4H-SiC, pair made of a B substitutional on C and a F interstitial, 4H polytype, charge -1, spin 1/2, on the quasi-cubic site of C, about Cs symmetry, nucleus: Si with 1 F at 1.88 Å, 3 C at 1.88 to 1.94 Å and 1 B at 2.03 Å, 2.03 Å from the atom with the most spin, mean of 2 alike / PBEsol on HSE06 geometries (remark: this charge is never the stable one; the isotropic part lacks core polarization) / isotropic ²⁹Si hyperfine parameter A$_{iso}$ -48.6 MHz / ²⁹Si anisotropic hyperfine parameter b (with A∥ = a + 2b) -10.5 MHz
hydroxylated ($\bar{1}$11) surface of monoclinic ZrO$_{2}$, bearing 4.5 bridging OH groups per square nanometre, reaction (O)2Zr(NMe2)2* + H2O → (O)2Zr(NMe2)(OH)* + HNMe2 (co-reactant's ligand exchange; following O-H* + Zr(NMe2)4 → O-Zr(NMe2)3* + HNMe2 and then O-H* + O-Zr(NMe2)3* → (O)2Zr(NMe2)2* + HNMe2; the grafted Zr is bonded to four O of the surface), in-plane supercell area 1.33 nm² / ωB97M-V//r2SCAN+rVV10 (remark: r2SCAN+rVV10 missed its lab check on barriers; a higher saddle may lie on the way; the path ends above the lowest product, and the step's own rise may be far lower; the saddle covers only a later part of the step) / ΔE‡_overall, largest rise from any state to a subsequent one, desorption step included 1.69 eV
the reaction cod* → cyclo[CH2CH2CHCHCH2CHCHCH]* + H* on Pt(111), cod: 1,5-cyclooctadiene / r2SCAN+rVV10//rev-vdW-DF2 (remark: the same calculation in rev-vdW-DF2 missed its lab check) / activation energy (E$_{a}$) relative to the adsorbed reactant state 0.72 eV / transition-state energy referenced to the vapor-phase reactant -2.02 eV
sinoite (Si$_{2}$N$_{2}$O), pair made of a C substitutional on N and a C substitutional on N, charge -1, spin 1/2, about C1 symmetry, nucleus: N with 3 Si at 1.71 to 1.75 Å, 5.53 Å from the atom with the most spin / r2SCAN on HSE06 geometries / C$_{Q}$(¹⁴N) -2.14 MHz / spin-up minus spin-down electron count in the atom's Voronoi cell 0.015 electrons
Ni at the Al Σ3 (112)[1$\bar{1}$0] symmetric tilt GB (fcc), areal solute density 1/0.78 nm⁻² / RPBE (remark: only its sign in r2SCAN was checked against measurements; may depend on the cell's size) / ΔW$_{sep}$ per solute atom (Rice-Wang), as-cleaved solute site, negative for embrittlement 0.82 eV
SiH$_{2}$Cl$_{2}$/PtSi(011) (b < a < c setting, Si-terminated) with 6.3 Cl/nm² preadsorbed, slab cell with a surface area of 1.58 nm² / rev-vdW-DF2 (remark: the surface itself rearranges) / intra-adsorbate Cl–Si bond length 2.06 Å / intra-adsorbate Si–H bond length 1.48 Å
polar o-Hf$_{0.25}$Zr$_{0.75}$O$_{2}$ with 12.5% of the cations replaced by Ga and 3.12% of the O sites left vacant as compensation, 0 GPa, Zr$_{21}$Hf$_{7}$Ga$_{4}$O$_{62}$ quasirandom supercell, single configuration, single domain, 1-axis on the long axis, 3-axis on the polarization vector as defined from cubic fluorite / r2SCAN+rVV10 (remark: not checked against measurements; the polar phase is strongly distorted; uncertain, as one strain is very soft) / d33 -2.1 pm/V / d31 0.8 pm/V / d32 -5.1 pm/V / d15 -1.5 pm/V / d24 15.4 pm/V
N-doped Pca2₁ Hf$_{0.5}$Zr$_{0.5}$O$_{2}$ with N substituting on 3.12% of the anion sublattice and compensating O vacancies on 1.56% of O sites, in-plane lattice fixed to the polar phase's (111) plane at -2% biaxial strain, most stable orientation of this phase, one Hf$_{16}$Zr$_{16}$O$_{61}$N$_{2}$ special quasirandom structure / r2SCAN+rVV10 (remark: not checked against measurements) / pseudocubic short-axis length 5.020 Å / intermediate edge length of the pseudocubic cell 5.046 Å / pseudocubic long-axis length 5.207 Å